DFT results

PBE run on GaSe, sheet, +0.5% uniaxial strain along a shortest lattice vector finished: energy relative to the unstrained cell = 0.102 meV/atom, uniaxial stress, positive in tension = 0.324 N/m